Computed values

Ni3CoO4 (I4/mmm) / hybrid DFT (HSE06) / V/N 9.2 Å^3/atom
orthorhombic BaCo2SnN2 (Cmmm, orthorhombic) / DFT (r2SCAN) / V/N 20.1 Å^3/atom
rhombohedral Sn2Te2S (R-3m, rhombohedral) / rev-vdW-DF2 / V/N 28.6 Å^3/atom
cubic Be4Ge5As6Te (F-43m, cubic) / HSEsol / V/N 20.0 Å^3/atom
SrCaAgF5 (P4/nmm) / DFT (r2SCAN) / V/N 14.4 Å^3/atom
orthorhombic BiV3O6 (Pbcm, orthorhombic) / r2SCAN+U+rVV10 / V/N 11.2 Å^3/atom
orthorhombic InAlAs2 (Pna2_1, orthorhombic) / r2SCAN+rVV10 / V/N 25.2 Å^3/atom
orthorhombic LiPtH3 (Cmcm, orthorhombic) / DFT (r2SCAN) / V/N 9.3 Å^3/atom
rhombohedral AgZnAlO3 (R3m, rhombohedral) / DFT (r2SCAN) / V/N 11.3 Å^3/atom
tetragonal MgCN2 (I-42d, tetragonal) / r2SCAN+rVV10 / V/N 13.5 Å^3/atom
tetragonal BaU2O7 (I4/mmm, tetragonal) / r2SCAN+U / V/N 14.9 Å^3/atom
YScZrO5 (P-1) / DFT (r2SCAN) / V/N 12.6 Å^3/atom
W3SiN5 (P312) / DFT (r2SCAN) / V/N 10.5 Å^3/atom
monoclinic WRuIr2Pt (C2/m, monoclinic) / DFT (r2SCAN) / V/N 14.5 Å^3/atom
tetragonal V2NiIn5 (P4/mbm, tetragonal) / DFT (LDA) / V/N 17.5 Å^3/atom
orthorhombic LaAlSiS5 (Fmmm, orthorhombic) / r2SCAN+rVV10 / V/N 28.3 Å^3/atom